Computed values

Sr2AuSi3 [Fmmm]; r2SCAN; absorption cross section per unit volume of a small sphere in water from 400 to 700 nm: 10 μm²/μm³; absorption cross section per unit volume of a small sphere in water from 700 to 1350 nm: 6.3 μm²/μm³
AlGaHf2 [Amm2]; r2SCAN; Hf 5d PDOS per atom integrated over occupied states: 3.1; centroid of the occupied Hf 5d PDOS (E_F = 0): -1.79 eV; Ga 4s PDOS per atom integrated over occupied states: 1.0; centroid of the occupied Ga 4s PDOS (E_F = 0): -7.10 eV; Ga 4p PDOS per atom integrated over occupied states: 2.4; centroid of the occupied Ga 4p PDOS (E_F = 0): -3.01 eV